Crystal & Symmetry & Case & Method & Remark & Result \\
\hline
cubic Ta & Im3̄m, #229 & interstitial sulfur atom (Sᵢ) & LAK + defect scattering theory & - & dilute-limit defect resistivity per at.% 8.80 μΩ cm per at.% \\
the reaction RuO(cymene)* → RuO* + cymene* on Ru(10-15) & - & cymene: p-cymene & harmonic transition-state theory on r2SCAN+rVV10//rev-vdW-DF2 & the same calculation in rev-vdW-DF2 missed its lab check on barriers; the path may not begin at the reactant's pose & log10 of the reverse reaction rate per site in s⁻¹ at unit coverages and 300 °C 7.1 \\